First-principles data

[HSE06-D3(BJ)//r2SCAN+rVV10] bare (1-102) surface of α-Al2O3, etch step *OH + *OH → *O + H2O(g) (H2O forming from OH and a neighbouring OH; once the site has reacted with 2 HCl), 1.22 nm² cell: calculated gap between the highest occupied and lowest unoccupied levels of the thin slab at the TS, including surface states = 5.51 eV, calculated gap between the highest occupied and lowest unoccupied levels of the thin slab, surface states included, after the step and loss of any gaseous product = 4.71 eV, highest occupied energy level of the slab relative to vacuum after the reaction step and removal of any gaseous product = -8.22 eV, E_LUMO − E_vac of the slab (after the step, any gaseous product desorbed) = -3.51 eV
[HSE06-D3(BJ)//r2SCAN+rVV10] β-phase Si3N4(0001) at coverages of 6.0 OH nm⁻² and 6.0 NH nm⁻², reaction O-H* + InMe3 → O-InMe2* + CH4 (first ligand exchange), 1.50 nm² cell (remark: one edge is a state of the slab's back): calculated initial band gap E_g of the thin slab with its surface states = 5.02 eV, position of the slab's highest filled level on the vacuum scale prior to the reaction step = -7.26 eV, slab LUMO energy relative to vacuum before the reaction step = -2.24 eV, calculated gap between the highest occupied and lowest unoccupied levels of the thin slab at the transition state (surface states included) = 5.01 eV, calculated E_gap (thin slab, incl. surface states, after reaction, any gas product removed) = 4.86 eV, slab HOMO energy vs. vacuum after reaction (any gas-phase product removed) = -6.38 eV
[HSE06-D3(BJ)//r2SCAN+rVV10] 4H-SiC(0001) with one hydrogen atom on every top Si atom, reaction Si-H* + WF6 → Si-WF5* + HF (ligand exchange on a hydrogen-ended surface), 0.98 nm² cell (remark: on the hexagonally stacked one of this polytype's two terraces): calculated initial band gap E_g of the thin slab with its surface states = 3.44 eV, position of the slab's highest filled level on the vacuum scale prior to the reaction step = -6.51 eV, slab LUMO energy relative to vacuum before the reaction step = -3.07 eV, calculated gap between the highest occupied and lowest unoccupied levels of the thin slab at the transition state (surface states included) = 2.39 eV, calculated E_gap (thin slab, incl. surface states, after reaction, any gas product removed) = 2.23 eV, slab HOMO energy vs. vacuum after reaction (any gas-phase product removed) = -6.85 eV
[HSE06-D3(BJ)//r2SCAN+rVV10] hydroxylated α-cristobalite SiO2(101) (single silanols, 4.9 OH/nm²), reaction O-AlCl2* + N2H4 → O-AlCl(NHNH2)* + HCl (co-reactant's ligand exchange; following O-H* + AlCl3 → O-AlCl2* + HCl; the grafted Al is bonded to one O and one OH of the surface), 1.63 nm² cell (remark: the saddle covers only part of the step): calculated gap between the highest occupied and lowest unoccupied levels of the thin slab at the transition state (surface states included) = 5.10 eV
[HSE06-D3(BJ)//r2SCAN+rVV10] F-terminated Ge(100)-(2×1) (one F per dimer atom), etch step (*Ge)GeF3 + H2O(g) → *GeH + GeF3(OH)(g) (H2O breaking the last Ge-Ge back bond; once the site has reacted with 2 F2), 1.28 nm² cell (remark: its k-points omit Γ, so the gap may be too wide; may include the relief of strain in an etched pit; other bonds change too): calculated gap between the highest occupied and lowest unoccupied levels of the thin slab, surface states included, after the step and loss of any gaseous product = 1.85 eV, highest occupied energy level of the slab relative to vacuum after the reaction step and removal of any gaseous product = -7.59 eV, E_LUMO − E_vac of the slab (after the step, any gaseous product desorbed) = -5.75 eV
[HSE06-D3(BJ)//r2SCAN+rVV10] Si(100)-(2×1), with one NH2 and one H on each dimer, and every NH2 on the same side of the row, etch step (*Si)2(*SiH)Si(NH2) + HF(g) + HF(g) → (*Si)(*SiH)SiF(NH2) + *SiH + HF(g) (HF breaking the Si-Si back bond, with a second HF as the proton's relay), 1.18 nm² cell (remark: its k-points omit Γ, so the gap may be too wide): calculated energy gap E_g of the thin slab with its surface states prior to the reaction = 1.96 eV, vacuum-referenced highest occupied eigenvalue of the slab prior to the step = -4.82 eV, lowest unoccupied level of the slab relative to the vacuum level before reaction = -2.86 eV, calculated gap between the highest occupied and lowest unoccupied levels of the thin slab, surface states included, after the step and loss of any gaseous product = 2.12 eV, highest occupied energy level of the slab relative to vacuum after the reaction step and removal of any gaseous product = -4.86 eV, E_LUMO − E_vac of the slab (after the step, any gaseous product desorbed) = -2.73 eV
[HSE06-D3(BJ)//r2SCAN+rVV10] bare Si0.5Ge0.5(100) surface, buckled-dimer p(2×2) phase, etch step CHF3(g) → CHF2 (on 1 Ge) + F (on 1 Si) (CHF3 breaking its C-F bond), 1.22 nm² cell (remark: its k-points omit Γ, so the gap may be too wide; one random arrangement of the alloy): calculated energy gap E_g of the thin slab with its surface states prior to the reaction = 0.92 eV, vacuum-referenced highest occupied eigenvalue of the slab prior to the step = -5.43 eV, lowest unoccupied level of the slab relative to the vacuum level before reaction = -4.51 eV, calculated gap between the highest occupied and lowest unoccupied levels of the thin slab at the TS, including surface states = 0.98 eV, calculated post-reaction thin-slab bandgap (products adsorbed, surface states included) = 0.82 eV
[r2SCAN+rVV10] hydroxylated monoclinic ZrO2(001) with 7.5 bridging OH per nm², etch step *Zr + *OH + HCl(g) + H2O(g) → *Zr-Cl + H2O(g) + H2O(g) (HCl turning OH into H2O, with H2O as the proton's relay), 1.07 nm² cell: calculated energy gap E_g of the thin slab with its surface states prior to the reaction = 4.39 eV, calculated gap between the highest occupied and lowest unoccupied levels of the thin slab, surface states included, after the step and loss of any gaseous product = 3.80 eV